Calculated properties

GGA-PBEsol gives MgTi4InC2 [P-6m2] a square-wire resistivity ρ (w = 8 nm, T = 300 K) of 19.7 μΩ cm.

r²SCAN gives Ba2HfSi2O8 [P4bm] a volume of 15.2 A^3/atom.